Computed values

HISS run on V_O + 2 F near the a-Al2O3/a-In3GaZn2O8 interface, within non-crystalline Al2O3, 0.4 Å from interface no. 2 (remark: one site in one model; shallow levels aren't counted; includes a wider rearrangement of the stack) finished: only stable charge state within the gap of amorphous In3GaZn2O8 = 0.00 e
HSE06 run on near-interface oxygen vacancy in a-HfO2/a-In3GaZn2O8, z = 1.6 Å into a-In3GaZn2O8 (z = 0 at interface 2), bonding neighbors: 1 Hf, 2 In, 1 Zn (remark: one site in one model; shallow levels aren't counted; includes a wider rearrangement of the stack; a lower structure may be missing) finished: only stable charge state within the gap of amorphous In3GaZn2O8 = 2 e